DFT results

We ran optB88-vdW//rev-vdW-DF2 on CNC(CH3)NC* → CNC(CH2)NC* + H* on Ru(0001) (remark: not checked against measurements) and found that its energy of reaction with all species adsorbed separately is 0.24 eV.

When HCOOH* → CHOH* + O* on Mo(110) precovered with 8.9 Cl/nm² (surface cell area 1.12 nm²) is calculated with rev-vdW-DF2 (remark: not checked against measurements; the layer rearranges into a higher form than its reference, and a lower one may exist), the energy of reaction with all species adsorbed separately is -0.48 eV.